compound; system; functional; remark; closest nonbonded contact between adsorbate O and surface Al [angstrom]
Mo(CO)6 adsorbed on bare Al(111); coverage 0.91 per nm², intact; r²SCAN+rVV10; at best metastable, as a reacted form is lower in r2SCAN+rVV10; 3.38